Simulation summary

Q: What does HSEsol give for neutral hydrogen in an interstitial position (H_i) in ReSSe (space group I-4m2) (24-site supercell) (remark: doubtful)?
A: The net spin moment of the cell is 0.000 μB and the largest spin moment on one atom is 0.000 μB.

Q: What does B3LYP give for AgAs3Si2 (space group Cc)?
A: The volume is 23.4 Å³ per atom.

Task: estimate the LDA result for AlAs3In2 (space group Cmc21) (remark: doubtful: it includes the strain energy of another functional's geometry).
Answer: energy of mixing from InAs and AlAs in the P63mc structure -1.632 meV/atom

Task: estimate the r2SCAN+SOC result for a neutral hafnium vacancy (V_Hf) in Cu2Ge4HfTi (space group P4mm) (32-site supercell).
Answer: density of states within about 0.4 eV of the Fermi level 0.402 states/eV per atom

Q: What does r²SCAN give for B2 Mo0.5W0.5?
A: The density of states within about 0.4 eV of the Fermi level is 0.480 states/eV per atom, the shear modulus (Hill average) is 144.7 GPa, the Young's modulus (Hill average) is 373.4 GPa, the energy of mixing from Mo and W in the Im-3m structure is -8.995 meV/atom, the Poisson's ratio (Hill average) is 0.290 and the longitudinal speed of sound in a polycrystal is 5.764 km/s.

Task: estimate the HLE17 result for a thin (110)-oriented layer of Cu4NiPd (≈9 Å thick, Cu → Au substitution at the outermost Cu sites).
Answer: work function 5.75 eV

Q: What does r²SCAN give for the HfSiTa (001) surface (space group I4/mmm) (film thickness 21.7 Å)?
A: The density of states within about 0.2 eV of the Fermi level is 0.500 states/eV per atom.

Task: estimate the OFR2 result for AlPt9Ta2 (space group P4/mmm).
Answer: density of states within about 0.4 eV of the Fermi level 0.638 states/eV per atom